Calculated properties

formula & space group & method & resistivity at 300 K [μΩ cm] \\
\hline
Li3 Pd2 Pt1 & P-62m, #189 & r2SCAN & 4.1 \\
CsCl-type LaIn & Pm-3m, #221 & r2SCAN & 46.0 \\
Y2PS & R-3m & r2SCAN & 15.2 \\
ordered Hf$_{0.5}$Ti$_{0.5}$Si & Amm2, #38 & r2SCAN & 15.9 \\
As1 Ba1 Pd1 & P-6m2, #187 & r2SCAN & 31.7 \\
ordered Mg$_{0.5}$Cd$_{0.5}$Pt & P4/mmm, #123 & PBEsol & 3.6 \\
As1 Br3 La3 & Pm-3m, #221 & r2SCAN & 37.9 \\
B4 Nb1 Sc1 & P6/mmm, #191 & r2SCAN & 8.2 \\
Bi2 Lu1 Y1 & R-3m, #166 & PBEsol & 19.8 \\
Ag1 As2 Cd4 Rb1 & R-3m, #166 & PBEsol & 11.9 \\
B3 Be1 P3 V5 & P3m1, #156 & r2SCAN & 25.8 \\
CaBeSi & P-6m2 & r2SCAN & 34.3 \\